Simulation summary

HfNbC2 (P3m1) was studied in PBE, where its lattice constant a equals 3.209 Å and its lattice constant c equals 5.309 Å.